First-principles data

[MACE-MPA-0+D3(BJ) (machine-learned potential)] monoclinic CrO2Cl2 (P2_1), P = 1 GPa: atomic volume = 20.0 Å³/atom
[HSE06] cubic LiNbCoAl (F-43m), -0.8% [110] uniaxial strain: atomic volume = 12.7 Å³/atom
[r2SCAN] Al4BP5 (I-4m2): hole effective mass (harmonic mean over directions) = 0.373 m_e, modulus of rigidity (Hill average) = 58.97 GPa, E_Hill = 147.7 GPa, C11 = 182.3 GPa, C12 = 36.03 GPa
[r²SCAN+D3(BJ)] C6H10Cl4N4Sn (P-1) (remark: doubtful): electron band mass = 3.26 m_e